Computed values

crystal & space group & case & functional & remark & result \\
\hline
bare Re(0001) facet & - & reaction ZnEt2 → ZnEt* + Et* (dissociative adsorption), 1.05 nm² cell & r2SCAN+rVV10 & this method missed its lab check on barriers; no saddle was found & E$_{act}$, measured from the start of the reaction coordinate 0.00 eV \\
aluminum antimonide & - & silver-on-aluminum substitution (Ag$_{Al}$) & HSE06 hybrid DFT & spin-orbit coupling matters here, and is left out; may be too deep; less sure for a partly filled d or f shell; a less sure level & trap level E$_t$ − E$_v$ (0/-) 0.38 eV; trap depth E$_c$ − E$_t$ (0/-) 1.38 eV \\
magnesium oxide & - & vacancy-assisted diffusion of substitutional sulfur on oxygen sites, path: the lowest for long-range travel, charge 0 & DFT (PBEsol) & not checked against measurements & diffusion barrier 4.39 eV \\
single interstitial Zn atom in a-W$_{36}$Si$_{14}$N$_{50}$ & - & relaxed from the largest voids, mean over sites & r2SCAN meta-GGA & not checked against measurements; a learned potential made the glass & solution energy with respect to elemental bulk Zn 0.26 eV \\
amorphous In-Ga-Zn oxide (In:Ga:Zn = 1:1:2) & - & O atom (neighbours Zn at 1.83 Å (which has 3 O), Ga at 1.86 Å (4 O), Ga at 1.91 Å (4 O); 3.4 Å from the defect) at an O vacancy (charge +2; the missing O was bonded to 2 In and 2 Zn; nearest metals Zn at 1.8 Å, In at 2.3 Å, In at 2.3 Å, Zn at 2.8 Å and Ga at 3.3 Å), 1 eV broadening, energy scale calibrated to ZnO's measured peak & LAK with a full core hole on r2SCAN geometries & not checked against measurements; a learned potential made the glass & oxygen K-edge photoabsorption cross section at peak 1 of 2 1.19 Mb; oxygen K-edge photoabsorption cross section at peak 2 of 2 0.96 Mb \\
gas-phase reaction Mo(MeCp)(CO)(NO) + Si(NH2)(OSiH3)3 → MoH(NHSi(OSiH3)3)(MeCp)(CO)(NO) & - & second reactant: a molecular model of an amino group on oxide; surface modeled: silicon oxynitride & ωB97X-D3(BJ) & the path may end in a higher isomer of the product & Hirshfeld charge on Mo in the product 0.49 e \\
CH$_3$OH on (CH$_3$)$_3$CN/Mo(321) at a precoverage of 3.0 (CH$_3$)$_3$CN/nm² & - & 1.67 nm² cell & rev-vdW-DF2 & the layer has a lower arrangement that the search missed; the search may have missed a lower arrangement of the layer & Bader net charge Q$_{ads}$ -0.06 e; ΔΦ$_{ads}$ -0.23 eV; maximum harmonic vibrational wavenumber of the adsorbate 3146 cm⁻¹ \\
gas-phase reaction NbCl5(NCMe) → NbCl5 + MeCN & - & NCMe: acetonitrile & a collision-limit estimate on CCSD(T)//PBE0-D3(BJ) & not checked against measurements & upper bound on log10(k∞/s⁻¹) at 200 °C 9.6; upper bound on log10(k∞/s⁻¹) at 300 °C 11.0; upper bound on log10(k∞/s⁻¹) at 400 °C 11.9 \\
hydroxylated α-cristobalite SiO$_2$(101) (single silanols, 4.9 OH/nm²) & - & band of the O-H stretch of weakly hydrogen-bonded OH bonded to Si (the higher in wavenumber of 2 such; 2 modes per cell) at the reacting site before the step O-H* + RuCp2 → O-Ru(C5H5)* + CpH, 1.6 nm² cell & rev-vdW-DF2 & such values missed their lab check in r2SCAN+rVV10 & intensity-weighted band center in the harmonic approximation 3622 cm⁻¹ \\
amorphous In-Zn oxide (In:Zn = 2:1) & - & Zn atom (bonded to 4 O at 1.92 to 2.04 Å), defect-free, quenched sample 7 & r2SCAN meta-GGA & such values missed their lab check; a learned potential made the glass & zinc-67 quadrupolar coupling C_Q 18.1 MHz; η (EFG) 0.51 \\
non-crystalline In-Zn oxide of metal composition In:Zn = 1:5 & - & Zn atom (bonded to 3 O and 1 H; to 4 O without the defect; 1.69 Å from the defect) at an O vacancy holding two H (charge +2; as one H on metal and a hydroxyl; the missing O was bonded to 4 Zn; nearest metals Zn at 1.9 Å, Zn at 2.0 Å, Zn at 2.2 Å, Zn at 2.4 Å and Zn at 2.7 Å) & r2SCAN meta-GGA & such values missed their lab check; a learned potential made the glass & zinc-67 quadrupolar coupling C_Q 8.9 MHz; η (EFG) 0.86 \\
CH$_3$O on chd-precovered Ru(10$\bar{1}$5) (1.2 chd/nm²) & - & 1.69 nm² cell, chd: 1,3-cyclohexadiene & r2SCAN+rVV10//rev-vdW-DF2 & the same calculation in rev-vdW-DF2 missed its lab check on clean surfaces & energy of formation from CH$_4$(g), H$_2$O(g) and H$_2$(g) 0.09 eV \\
Si-O bond breaking by HF(aq) in SiO$_2$ modeled as a Si(OH)$_2$F-OSi(OH)$_3$ cluster & - & 1 further explicit water, etchant at 1 mol/L, associative path & ωB97M-V/SMD//B3LYP-D4 & this method missed its lab check & TS4 Gibbs energy ΔG referenced to the separate reactants at 25 °C (Si–O bond rupture) 32.5 kJ/mol; Gibbs free energy of the product complex relative to the separated reactants at 25 °C 11.7 kJ/mol \\
vacant O site in amorphous In–Ga–Zn oxide (In:Ga:Zn = 5:1:3) & - & - & HSE06 hybrid DFT & a learned potential made the glass; not checked against measurements & sample-to-sample standard deviation of the long-range migration barrier out of the deepest site, charge state +2 0.18 eV \\
SiCl$_3$I on the Si/Ti-terminated (0001) surface of Ti$_5$Si$_3$ & - & - & r2SCAN+rVV10//rev-vdW-DF2 & the same calculation in rev-vdW-DF2 missed its lab check; run without spin, with rev-vdW-DF2's change with spin added; the program warned about an electronic state & ΔE$_{ads}$ (negative for stable adsorption) -2.59 eV; ΔE$_{form}$ (ref. HCl(g), SiH$_4$(g), HI(g), H$_2$(g)) -5.73 eV \\
β-Si3N4 & P63/m & C on Si's site next to Ti on Si's site, net spin 1 μB at charge +1 and 0 μB at charge 0, in a metastable form at charge +1 & DD-r2SCAN & - & configuration-coordinate difference ΔQ between the q = +1 and q = 0 equilibrium geometries 1.24 amu^½ Å; max. atomic displacement, +1/0 0.11 Å \\